We ran HSE06 ΔSCF on r2SCAN geometries on a Zn atom (neighbours O at 1.90, 1.98 and 2.05 Å; H at 1.63 Å; nearest metal In at 3.26 Å; 1.63 Å from the defect) at an O vacancy holding two H (charge 0; as two H on metals; the missing O was bonded to 1 In, 1 Ga and 1 Zn; nearest metals Zn at 2.6 Å, In at 2.6 Å, Ga at 2.7 Å, Zn at 2.9 Å and Zn at 3.2 Å) in low-density a-InGaZnO₄ (ρ = 5.53 g/cm³) (remark: not checked against measurements; a learned potential made the glass) and found that its zinc 2p core-level binding energy minus its mean value in the film without defects is -0.12 eV.